DFT results

formula, symmetry, method, remark, result, measured
Li3Ce2PuS6, #12, DFT (r2SCAN), -, computed minimum direct band gap 0.34 eV; computed energy gap including spin-orbit interaction 0.38 eV, -
CsRbCdCl4, I4mm, hybrid DFT (HSE06), -, computed minimum direct band gap 5.05 eV; computed energy gap including spin-orbit interaction 4.56 eV, -
ordered KNa0.5Li0.5O, #72, hybrid DFT (HSE06), -, computed minimum direct band gap 4.35 eV; computed energy gap including spin-orbit interaction 4.27 eV, -
Ba3AlN3, #14, hybrid DFT (HSE06), -, computed minimum direct band gap 2.23 eV; computed energy gap including spin-orbit interaction 2.14 eV, -
Nb6HI11, #56, r2SCAN+rVV10, -, computed minimum direct band gap 0.81 eV; computed energy gap including spin-orbit interaction 0.75 eV, -
SrLu2S4, #62, hybrid DFT (HSE06), -, computed minimum direct band gap 2.71 eV; computed energy gap including spin-orbit interaction 2.70 eV, -
Co(O2)F2, P2/c, hybrid DFT (HSE06), -, computed minimum direct band gap 4.47 eV, -
silver indium ditelluride, #33, hybrid DFT (HSE06), -, computed minimum direct band gap 1.07 eV; computed energy gap including spin-orbit interaction 0.82 eV; computed Eg^dir (with SOC) 0.82 eV, "AgInTe2 (I-42d): smallest direct gap 1.12 eV (300 K, absorption), band gap 0.99 eV (300 K, indirect, absorption)"
Na4AgVCl8, #65, hybrid DFT (HSE06), -, computed minimum direct band gap 2.34 eV, -
KAgZrTe3, #11, hybrid DFT (HSE06), -, computed minimum direct band gap 0.66 eV; computed energy gap including spin-orbit interaction 0.42 eV; computed Eg^dir (with SOC) 0.51 eV, -
HgGaAlS4, #82, hybrid DFT (HSE06), -, computed minimum direct band gap 2.85 eV; computed energy gap including spin-orbit interaction 2.82 eV; computed Eg^dir (with SOC) 2.82 eV, -
CoGa2TeO8, Cmmm, hybrid DFT (HSE06), -, computed minimum direct band gap 2.43 eV; computed energy gap including spin-orbit interaction 2.39 eV, -
Sr5Al2Sb6, Pnma, hybrid DFT (HSE06), -, computed minimum direct band gap 1.30 eV; computed energy gap including spin-orbit interaction 1.20 eV; computed Eg^dir (with SOC) 1.22 eV, -
C18H12Dy2O14, #2, hybrid DFT (HSE06), 4f levels left out, computed minimum direct band gap 4.32 eV, -
Ca13Y6F43, R3, hybrid DFT (HSE06), -, computed minimum direct band gap 2.42 eV, -
NaGeH, #11, hybrid DFT (HSE06), -, computed minimum direct band gap 0.63 eV; computed energy gap including spin-orbit interaction 0.56 eV, -
UTeI, #59, hybrid DFT (HSE06), -, computed minimum direct band gap 1.49 eV, -
RbNa2SbCl6, #146, hybrid DFT (HSE06), -, computed minimum direct band gap 4.55 eV; computed energy gap including spin-orbit interaction 4.29 eV; computed Eg^dir (with SOC) 4.34 eV, -
LaNiNpO6, #163, hybrid DFT (HSE06), -, computed minimum direct band gap 2.53 eV; computed energy gap including spin-orbit interaction 2.33 eV, -
MnSc2ZrS6, R3, hybrid DFT (HSE06), -, computed minimum direct band gap 2.38 eV, -
K2NaNpO5, #71, hybrid DFT (HSE06), -, computed minimum direct band gap 3.12 eV; computed energy gap including spin-orbit interaction 2.59 eV; computed Eg^dir (with SOC) 2.74 eV, -
C12H6F6N2O, #15, hybrid DFT (HSE06), -, computed minimum direct band gap 4.62 eV; computed energy gap including spin-orbit interaction 4.58 eV, -
Mg2Cd2O3(OH)2, #164, r2SCAN+rVV10, -, computed minimum direct band gap 1.85 eV, -
CoPtSnO6, P42nm, hybrid DFT (HSE06), -, computed minimum direct band gap 1.03 eV, -